With HSE06 on r²SCAN geometries, we obtain for an In atom (neighbours O at 2.03, 2.10, 2.12, 2.17 and 2.24 Å; nearest metal Ga at 2.96 Å; 4.79 Å from the defect) at an O vacancy (charge +1; the missing O was bonded to 1 In, 1 Ga and 2 Zn; nearest metals Ga at 1.8 Å, Zn at 2.1 Å, Zn at 2.1 Å, In at 2.7 Å and In at 3.2 Å) in InGaZnO4 in the amorphous phase (remark: a learned potential made the glass; this form is never the stable one in HSE06) a net s spin on the atom (in its PAW sphere) of 0.002 electrons, a net p spin on the atom (in its PAW sphere) of 0.001 electrons and a net d spin on the atom (in its PAW sphere) of 0.000 electrons.

Calculations on the etch step (*O)3Si(CH3) + HF(g) + NH3(g) → (*O)2SiF(CH3) + *OH + NH3(g) (HF breaking the Si-O back bond, with NH3 as the proton's relay) on amorphous SiO2 with a surface Si-CH3 density of 4.1 nm⁻² (reaction site: Si, initial bonds to O: 1.62, 1.64 and 1.67 Å, to C: 1.85 Å, bond broken: 1.62 Å, cell area: 1.45 nm²) with rev-vdW-DF2//r²SCAN+rVV10 (remark: r2SCAN+rVV10 missed its lab check on barriers; may include the release of crowding strain; one patch of a glass that a learned potential made; one site of one small amorphous model) yield an activation barrier (from the adsorbed state) of 0.63 eV, a transition-state energy (relative to the separated reactants) of -0.46 eV and a reverse barrier (from the adsorbed products) of 0.21 eV.